the study of a defect (r²SCAN+rVV10, along one configuration coordinate) gives Cr on Te's site in Te2SeO7 (space group Pmn21) a defect Huang-Rhys factor S of 113.4.